Computed values

Crystal & Symmetry & Functional & Total magnetic moment per atom [μB per atom] \\
\hline
hexagonal Cu$_5$NaS$_3$ & P6$_3$22, #182 & r2SCAN+rVV10 & 0.00 \\
rhombohedral MgBa$_2$B$_6$O$_{12}$ & R-3, #148 & HSE06 & 0.00 \\
Ba3Lu2Y2O9 & R3 & r2SCAN & 0.00 \\
tetragonal ordered K$_7$Mg$_{6.5}$Zn$_{0.5}$H$_8$F$_{13}$ & P-42m, #111 & r2SCAN & 0.00 \\
tetragonal Zn$_3$As$_2$ & I4$_1$/acd, #142 & r2SCAN+rVV10 & 0.00 \\
rhombohedral Mn$_4$MgS$_5$ & R-3m, #166 & r2SCAN & 0.00 \\
hexagonal TcVSi & P-62m, #189 & r2SCAN & 0.00 \\
Rb3In3BiSb2 & P4/nmm & r2SCAN+rVV10 & 0.00 \\
triclinic Sn$_7$Te$_3$S$_{10}$Cl$_8$ & P1, #1 & r2SCAN+rVV10 & 0.00 \\
monoclinic Th$_3$PoO$_8$ & Cm, #8 & r2SCAN & 0.00 \\
rhombohedral Ga$_6$Zn$_8$Cu$_3$Y$_2$ & R-3m, #166 & PBEsol & 0.00 \\
monoclinic In$_5$CuK$_4$Se$_{10}$ & Cc, #9 & r2SCAN+rVV10 & 0.00 \\
trigonal Ni$_2$SiO$_6$ & P-31m, #162 & r2SCAN+U+rVV10 & 0.00 \\
tetragonal FeNaS$_2$ & I-42d, #122 & r2SCAN & 0.00 \\
trigonal BiCd$_2$ScLaLi$_2$SbAs$_2$ & P3m1, #156 & r2SCAN & 0.00 \\
tetragonal ordered Cd$_{0.5}$Zn$_{0.5}$Se & P-4m2, #115 & r2SCAN+rVV10 & 0.00 \\
CsZnGaSb2 & I-4m2 & HSE06 & 0.00 \\
Lu2TiS5 & C2/m & rev-vdW-DF2 & 0.00 \\
orthorhombic Pa$_3$ThC$_4$ & Cmmm, #65 & PBEsol & 0.00 \\
monoclinic CuCsO & P2$_1$/c, #14 & r2SCAN+U & 0.00 \\
rhombohedral ScYO$_3$ & R-3, #148 & HSE06+D3 & 0.00 \\
tetragonal Pd$_2$Nb$_7$Li$_3$ & P4/mmm, #123 & r2SCAN & 0.00 \\
hexagonal Al$_3$Zr$_3$C$_5$ & P6$_3$/mmc, #194 & r2SCAN & 0.00 \\
trigonal Zr$_2$HfN$_3$ & P-3m1, #164 & r2SCAN & 0.00 \\